HSE06 gives orthorhombic AlGaNa4O10Ta2 in Pmc21, orthorhombic a theoretical band gap of 4.3 eV.
HSE06+D3 gives rhombohedral ordered Mg0.5Cd0.5I2 in R-3m, rhombohedral a theoretical band gap of 3.3 eV.